Calculations on Ca4NSbTe in Cmcm, #63 with HSE06 yield a theoretical band gap of 1.42 eV.